When the combined attack of H3PO4 and H3O⁺ on a Si(OSiH3)2F-OSiH3 cluster representing SiO2 with Si–O bond rupture in aqueous medium (reactants plus 3 explicit H2O, preformed etchant complex conc. 1 M, associative mechanism) is calculated with ωB97M-V/C-PCM//B3LYP-D4 (remark: this method missed its lab check; the change with temperature is unreliable), the log10(k_Eyring/s⁻¹) per bond at 80 °C with 1 mol/L pre-associated etchant is 1.1 and the log10(k_Eyring/s⁻¹) per bond at 160 °C with 1 mol/L pre-associated etchant is 1.3.
When the H3PO4-aided reaction of Si(NH2)3-NHSi(NH2)3 (SiN cluster model) with liquid water to break the Si-N bond (plus 3 explicit H2O, etchant conc. 1 M, proceeding associatively) is calculated with PBE0-D3(BJ)/SMD//B3LYP-D4 (remark: this method missed its lab check; the change with temperature is unreliable; probably overstates the barrier, as another protonated group would leave first; ωB97M-V's Si-N barriers are far below those from measured etch rates), the per-bond log10 TST rate (rate in s⁻¹) for 1 M etchant at T = 80 °C is 6.3 and the per-bond log10 TST rate (rate in s⁻¹) for 1 M etchant at T = 160 °C is 7.7.
We ran PBE0-D3(BJ)/SMD//B3LYP-D4 on the wet-etch step in which aqueous F⁻ together with NH4⁺ breaks the Si-O bond of Si(OH)3-OSiH3 (cluster model for SiO2) (reactants plus 3 explicit H2O, preformed etchant complex conc. 1 M, associative mechanism) (remark: this method missed its lab check; the change with temperature is unreliable) and found that its log10(k_Eyring/s⁻¹) per bond at 80 °C with 1 mol/L pre-associated etchant is 2.2.
We ran PBE0-D3(BJ)/SMD//B3LYP-D4 on the reaction of HCl with Ga(OH)2(H2O)–SbH2 (model compound for GaSb) that cleaves the Ga–Sb linkage in aqueous solution (1 M pre-complexed etchant, +3 explicit H2O, new metal-ligand bond forms first) (remark: this method missed its lab check; the change with temperature is unreliable; the metal has fewer neighbors than in many solids, so may react far more easily than its film; the metal may hold too few waters; ωB97M-V's barriers on metals are below measured ones) and found that its log10(k_Eyring/s⁻¹) per bond at 80 °C with 1 mol/L pre-associated etchant is -0.9.
We ran DLPNO-CCSD(T)/CBS//B3LYP-D4 plus ωB97M-V/SMD solvation on Ge-Si bond breaking by H2O in the water-solvated GeH2(SiH3)-SiH3 cluster model of SiGe (in neat water with 3 additional explicit waters, direct route without adduct formation) (remark: this method missed its lab check; the change with temperature is unreliable; ωB97M-V's barriers for Ge and SiGe are far above those from measured etch rates) and found that its lg(k/s⁻¹) per bond from Eyring theory in pure H2O at 80 °C is -19.5 and its lg(k/s⁻¹) per bond from Eyring theory in pure H2O at 160 °C is -14.7.
When the aqueous oxidation of the Si-H bond of SiH(SiH3)2-H (a cluster model of silicon) by H2O2 with NH3 (3 further explicit waters, etchant at 1 mol/L, its parts already together, multistep oxidation) is calculated with DLPNO-CCSD(T)/CBS//B3LYP-D4 plus ωB97M-V/SMD solvation (remark: this method missed its lab check; the change with temperature is unreliable), the log10(k_Eyring/s⁻¹) per bond at 80 °C with 1 mol/L pre-associated etchant is -4.1.
When the aqueous oxidation of the Si-Ge bond of SiH-Ge at a corner of a ten-atom cage cut from silicon and capped with H, as on a (111) face, with Si elsewhere (a cluster model of SiGe) by HO2⁻ (3 more waters included explicitly, 1 mol dm⁻³ etchant, oxidation proceeds stepwise) is calculated with ωB97M-V/C-PCM//B3LYP-D4 (remark: this method missed its lab check; the change with temperature is unreliable; ωB97M-V's barriers for Ge and SiGe are far above those from measured etch rates), the per-bond log10 TST rate (rate in s⁻¹) for 1 M etchant at T = 80 °C is 3.7.
We ran r2SCAN-D4/SMD//B3LYP-D4 on the Si-O bond-breaking step for hydridosilsesquioxane (cluster model SiH(OSiH3)2-OSiH3) reacting with the HF/H3O⁺ pair in water (reactants plus 3 explicit H2O, preformed etchant complex conc. 1 M, associative mechanism) (remark: this method missed its lab check; the change with temperature is unreliable) and found that its log10(k_Eyring/s⁻¹) per bond at 80 °C with 1 mol/L pre-associated etchant is 0.2.
When the cleavage of the Si–O bond in Si(CH3)3-OSi(CH3)3 by aqueous OH⁻ (plus 3 explicit H2O, etchant conc. 1 M, proceeding associatively) is calculated with r2SCAN-D4/SMD//B3LYP-D4 (remark: this method missed its lab check; the change with temperature is unreliable), the per-bond log10 TST rate (rate in s⁻¹) for 1 M etchant at T = 80 °C is -1.8.
We ran r2SCAN-D4/SMD//B3LYP-D4 on the aqueous oxidation of the Si-H bond of Si(OSiH3)(SiH3)2-H (a cluster model of silicon's native oxide) by HO2⁻ (3 more waters included explicitly, 1 mol dm⁻³ etchant, oxidation proceeds stepwise) (remark: this method missed its lab check; the change with temperature is unreliable) and found that its per-bond log10 TST rate (rate in s⁻¹) for 1 M etchant at T = 80 °C is 8.1.
We ran PBE0-D3(BJ)/SMD//B3LYP-D4 on HF2⁻-induced Si–Si cleavage of Si(OH)3-SiH3 in water (cluster model for Si) (plus 6 explicit H2O, etchant conc. 1 M, proceeding associatively) (remark: this method missed its lab check; the change with temperature is unreliable) and found that its per-bond log10 TST rate (rate in s⁻¹) for 1 M etchant at T = 80 °C is 2.2.
We ran DLPNO-CCSD(T)/CBS//B3LYP-D4 plus ωB97M-V/SMD solvation on F⁻-induced Si–O bond scission in the SiO2 model cluster SiF3-OSi(OH)3 in water (plus 3 explicit H2O, etchant conc. 1 M, proceeding associatively) (remark: this method missed its lab check; the change with temperature is unreliable) and found that its per-bond log10 TST rate (rate in s⁻¹) for 1 M etchant at T = 80 °C is 4.1.
We ran LC-ωPBE-D3(BJ)/SMD//B3LYP-D4 on the aqueous oxidation of the Ga-As bond of Ga(OH)2(H2O)-AsH2 (a cluster model of GaAs) by H2O2 (3 further explicit waters, etchant at 1 mol/L, multistep oxidation) (remark: this method missed its lab check; the change with temperature is unreliable; B3LYP-D4 and ωB97M-V disagree, so the saddle may be misplaced; the metal has fewer neighbors than in many solids, so may react far more easily than its film; the metal may hold too few waters; ωB97M-V's barriers on metals are below measured ones) and found that its per-bond log10 TST rate (rate in s⁻¹) for 1 M etchant at T = 80 °C is -8.4.
When the aqueous cleavage of the Si-O bond of Si(OH)2-O in the ring Si(OH)2O(SiH2O)3 (a cluster model of SiO2) by OH⁻ (3 further explicit waters, etchant at 1 mol/L, associative path) is calculated with r2SCAN-D4/SMD//B3LYP-D4 (remark: this method missed its lab check; the change with temperature is unreliable), the per-bond log10 TST rate (rate in s⁻¹) for 1 M etchant at T = 80 °C is 3.0.
We ran r2SCAN-D4/SMD//B3LYP-D4 on the aqueous SiF3-CH2SiH3 + F⁻ reaction (Si-C cleavage, SiC or SiCO cluster model) (plus 3 explicit H2O, etchant conc. 1 M, proceeding associatively) (remark: this method missed its lab check; the change with temperature is unreliable) and found that its per-bond log10 TST rate (rate in s⁻¹) for 1 M etchant at T = 80 °C is -3.2.
We ran r2SCAN-D4/SMD//B3LYP-D4 on the aqueous oxidation of the Si-H bond of SiH(SiH3)2-H (a cluster model of silicon) by H2SO5 (3 further explicit waters, etchant at 1 mol/L, its parts already together, one-step oxidation) (remark: this method missed its lab check; the change with temperature is unreliable; B3LYP-D4 and ωB97M-V disagree, so the saddle may be misplaced) and found that its log10(k_Eyring/s⁻¹) per bond at 80 °C with 1 mol/L pre-associated etchant is -0.4 and its log10(k_Eyring/s⁻¹) per bond at 130 °C with 1 mol/L pre-associated etchant is 0.3.
When the aqueous cleavage of the Si-F bond of Si(OSiH3)3-F (a cluster model of fluorinated SiO2) by acid hydrolysis with H3O⁺ (plus 3 explicit H2O, etchant conc. 1 M, proceeding associatively) is calculated with DLPNO-CCSD(T)/CBS//B3LYP-D4 plus ωB97M-V/SMD solvation (remark: this method missed its lab check; the change with temperature is unreliable; probably too high, as the hydronium must stay beside the bond), the per-bond log10 TST rate (rate in s⁻¹) for 1 M etchant at T = 80 °C is -7.2 and the per-bond log10 TST rate (rate in s⁻¹) for 1 M etchant at T = 160 °C is -5.5.
When the aqueous cleavage of the Ga-As bond of Ga(OH)2(H2O)-AsH2 (a cluster model of GaAs) by water (helped by NH3) (3 further explicit waters, etchant at 1 mol/L, hydrolysis) is calculated with ωB97M-V/C-PCM//B3LYP-D4 (remark: this method missed its lab check; the change with temperature is unreliable; the metal has fewer neighbors than in many solids, so may react far more easily than its film; the metal may hold too few waters; ωB97M-V's barriers on metals are below measured ones), the per-bond log10 TST rate (rate in s⁻¹) for 1 M etchant at T = 80 °C is -3.2.
When the aqueous cleavage of the Si-O bond of SiF-O at a corner of the cage Si4O6, whose other corners bear H (a cluster model of SiO2) by acid hydrolysis with H3O⁺ (plus 3 explicit H2O, etchant conc. 1 M, proceeding associatively) is calculated with ωB97M-V/C-PCM//B3LYP-D4 (remark: this method missed its lab check; the change with temperature is unreliable; probably too high, as the hydronium must stay beside the bond), the per-bond log10 TST rate (rate in s⁻¹) for 1 M etchant at T = 80 °C is 0.5 and the per-bond log10 TST rate (rate in s⁻¹) for 1 M etchant at T = 160 °C is 0.9.
We ran r2SCAN-D4/SMD//B3LYP-D4 on the aqueous Si(OH)F2-OSiH3 + NH2O⁻ reaction (Si–O cleavage, SiO2 cluster model) (plus 3 explicit H2O, etchant conc. 1 M, proceeding associatively) (remark: this method missed its lab check; the change with temperature is unreliable) and found that its per-bond log10 TST rate (rate in s⁻¹) for 1 M etchant at T = 80 °C is 3.0.
When the aqueous cleavage of the In-O bond of In(OH)2(H2O)-OZn(OH)(H2O)2 (a cluster model of an oxide of In, Ga, Zn or Sn, such as IGZO or ITO) by HF2⁻ (3 further explicit waters, etchant at 1 mol/L, a path on which the metal first binds the new group) is calculated with LC-ωPBE-D3(BJ)/SMD//B3LYP-D4 (remark: this method missed its lab check; the change with temperature is unreliable; the metal has fewer neighbors than in many solids, so may react far more easily than its film; the metal may hold too few waters; ωB97M-V's barriers on metals are below measured ones; forms with a further bridge, which can be much lower, were left out), the per-bond log10 TST rate (rate in s⁻¹) for 1 M etchant at T = 80 °C is 8.3.
When the Si–O bond-breaking reaction in acid hydrolysis of SiGe oxide with H3O⁺(aq), modeled by the SiF3-OGe(OH)3 cluster (plus 3 explicit H2O, etchant conc. 1 M, proceeding associatively) is calculated with PBE0-D3(BJ)/SMD//B3LYP-D4 (remark: this method missed its lab check; the change with temperature is unreliable; probably too high, as the hydronium must stay beside the bond), the per-bond log10 TST rate (rate in s⁻¹) for 1 M etchant at T = 80 °C is 2.0 and the per-bond log10 TST rate (rate in s⁻¹) for 1 M etchant at T = 160 °C is 1.9.
When the aqueous cleavage of the Si-Ge bond of SiH2(OH)-Ge(SiH3)3 (a cluster model of SiGe) by HF2⁻ (3 further explicit waters, etchant at 1 mol/L, associative path) is calculated with ωB97M-V/C-PCM//B3LYP-D4 (remark: this method missed its lab check; the change with temperature is unreliable; rough, as its top isn't a saddle; ωB97M-V's barriers for Ge and SiGe are far above those from measured etch rates), the per-bond log10 TST rate (rate in s⁻¹) for 1 M etchant at T = 80 °C is 0.8.
We ran PBE0-D3(BJ)/SMD//B3LYP-D4 on the aqueous cleavage of the Si-O bond of Si(OH)-O at a corner of the cage Si4O6, whose other corners bear H (a cluster model of SiO2) by HF with H3O⁺ (reactants plus 3 explicit H2O, preformed etchant complex conc. 1 M, associative mechanism) (remark: this method missed its lab check; the change with temperature is unreliable) and found that its log10(k_Eyring/s⁻¹) per bond at 80 °C with 1 mol/L pre-associated etchant is 3.8.
We ran LC-ωPBE-D3(BJ)/SMD//B3LYP-D4 on the aqueous cleavage of the Si-N bond of Si(NH2)2F-NHSiH3 (a cluster model of silicon nitride) by water (6 further explicit waters, in pure water, associative path) (remark: this method missed its lab check; the change with temperature is unreliable; ωB97M-V's Si-N barriers are far below those from measured etch rates) and found that its lg(k/s⁻¹) per bond from Eyring theory in pure H2O at 80 °C is 3.4 and its lg(k/s⁻¹) per bond from Eyring theory in pure H2O at 160 °C is 3.1.
We ran ωB97M-V/C-PCM//B3LYP-D4 on the aqueous cleavage of the Ge-Cl bond of Ge(OH)3-Cl by H2O2 (keeping its O-O bond) (plus 3 explicit H2O, etchant conc. 1 M, proceeding associatively) (remark: this method missed its lab check; the change with temperature is unreliable) and found that its per-bond log10 TST rate (rate in s⁻¹) for 1 M etchant at T = 80 °C is 4.1.
We ran r2SCAN-D4/SMD//B3LYP-D4 on the aqueous cleavage of the Si-O bond of Si(CH3)3-OSi(CH3)2(OSi(CH3)3) by acid hydrolysis with H3O⁺ (3 extra explicit H2O, [etchant] = 1 M, direct route, no adduct) (remark: this method missed its lab check; the change with temperature is unreliable; probably too high, as the hydronium must stay beside the bond) and found that its per-bond log10 TST rate (rate in s⁻¹) for 1 M etchant at T = 80 °C is -2.5 and its per-bond log10 TST rate (rate in s⁻¹) for 1 M etchant at T = 160 °C is -1.1.
When the aqueous cleavage of the Si-O bond of Si(OSiH3)2(OH)-OSiH3 (a cluster model of SiO2) by water (helped by NH4⁺) (plus 3 explicit H2O, etchant conc. 1 M, proceeding associatively) is calculated with ωB97M-V/C-PCM//B3LYP-D4 (remark: this method missed its lab check; the change with temperature is unreliable), the per-bond log10 TST rate (rate in s⁻¹) for 1 M etchant at T = 80 °C is -4.0.
When the wet-chemical oxidation of SiGe by aqueous H2O2 as modeled at the Si-Si bond of the Si(GeH3)2(OH)-SiH3 cluster (3 more waters included explicitly, 1 mol dm⁻³ etchant, oxidation proceeds stepwise) is calculated with r2SCAN-D4/SMD//B3LYP-D4 (remark: this method missed its lab check; the change with temperature is unreliable), the per-bond log10 TST rate (rate in s⁻¹) for 1 M etchant at T = 80 °C is 1.7.
When the aqueous oxidation of the Ge-Ge bond of GeH3-GeH3 (a cluster model of germanium) by HO2⁻ (etchant conc. 1 M, single-step oxidation, 3 added explicit H₂O) is calculated with PBE0-D3(BJ)/SMD//B3LYP-D4 (remark: this method missed its lab check; the change with temperature is unreliable; ωB97M-V's barriers for Ge and SiGe are far above those from measured etch rates), the per-bond log10 TST rate (rate in s⁻¹) for 1 M etchant at T = 80 °C is -4.8.
We ran ωB97M-V/C-PCM//B3LYP-D4 on the aqueous cleavage of the Si-N bond of Si(NH2)3-NHSiH3 (a cluster model of silicon nitride) by HF with H3O⁺ (3 further explicit waters, etchant at 1 mol/L, its parts already together, associative path) (remark: this method missed its lab check; the change with temperature is unreliable; probably overstates the barrier, as another protonated group would leave first; another path, with a much lower barrier, may be taken instead; ωB97M-V's Si-N barriers are far below those from measured etch rates) and found that its log10(k_Eyring/s⁻¹) per bond at 80 °C with 1 mol/L pre-associated etchant is 4.5.
We ran r2SCAN-D4/SMD//B3LYP-D4 on the reaction of NH3 with Hf(OH)3–OHf(OH)3 (model compound for HfO2) that cleaves the Hf–O linkage in aqueous solution (pathway with the entering group first bound to the metal, at 1 M etchant with 3 more explicit waters) (remark: this method missed its lab check; the change with temperature is unreliable; the metal has fewer neighbors than in many solids, so may react far more easily than its film; the metal may hold too few waters; ωB97M-V's barriers on metals are below measured ones; forms with a further bridge, which can be much lower, were left out) and found that its per-bond log10 TST rate (rate in s⁻¹) for 1 M etchant at T = 80 °C is 3.5.